Computed values

Crystal	Symmetry	Method	Result
Zr$_{2}$Fe$_{3}$Ir	#166	r2SCAN	sizes of spin moments (with spin-orbit coupling, Zr) 0.49 μB; sizes of spin moments (with spin-orbit coupling, Fe) 2.72 μB; sizes of spin moments (with spin-orbit coupling, Ir) 0.39 μB; net spin moment (with spin-orbit coupling) 6.64 μB per formula unit
UZr$_{2}$S$_{6}$	#162	r²SCAN+rVV10	sizes of spin moments (with spin-orbit coupling, U) 1.64 μB
U$_{4}$Ni$_{11}$Ga$_{20}$	#12	r2SCAN	sizes of spin moments (with spin-orbit coupling, U) 2.00 μB
MoMn$_{4}$Ir	#216	r2SCAN	sizes of spin moments (with spin-orbit coupling, Mn) 2.37 μB